Computed values

Calculations on Pb$_{2}$SnTiO$_{6}$ [Pmm2, no. 25] with SevenNet-l3i5 (machine-learned potential) yield a volume of 13.8 Å³ per atom.

Calculations on fcc Al (starting from cubic close packing) with PBE yield a bulk modulus of 79 GPa. In the lab, it shows a bulk modulus of 72.2 GPa (300 K).